DFT results

V_O near the a-SiO2/a-InGaZnO4 interface (at a depth of 4.1 Å in amorphous SiO2 from interface 1, 2-fold coordinated by Si) was studied in HISS (remark: one site in one model; one charge is only metastable; not converged with the cell's size; the same calculation in HSE06 missed its lab check), where its E(+2/+1) − EV, with EV of amorphous InGaZnO4 equals 3.80 eV and its E(+2/0) − EV, with EV of amorphous InGaZnO4 equals 3.58 eV.
Within r2SCAN, an O vacancy decorated with NH near the interface of amorphous Al2O3 on amorphous InGaZnO4 (z = 2.4 Å into amorphous InGaZnO4, with z = 0 at interface 1) (remark: one site in one model; a metastable level in HSE06; the glass itself may hold the carrier; the same calculation in HSE06 missed its lab check) is found to have an E(+1/0) − EV, with EV of amorphous InGaZnO4 of 0.13 eV.